parallel-stacked bilayer InSe halfway between the AbbA BccB and AbbA CaaC stackings, stacking sequence read from the bottom up, capital letters denote anions | optB86b-vdW (remark: not checked against measurements; sensitive to the choice of valence shells) | stacking energy relative to AbbA BccB: 20.05 meV per unit cell | interlayer distance between facing atomic planes: 3.154 Å
bilayer of GaSe-type In2SSe (S-In-In-Se from the bottom) on InSe with its upper layer shifted 1/6 of the cell's long diagonal from AbbA AbbA stacking, sites lettered from the bottom, anions in capitals, strained to a common lattice, AbbA BccB is at 1/3 | r2SCAN+rVV10 (remark: not checked against measurements) | stacking energy relative to AbbA BccB: 57.89 meV per unit cell | interlayer distance between facing atomic planes: 3.500 Å | change in electrostatic potential from the bottom vacuum to the top vacuum: 174.5 mV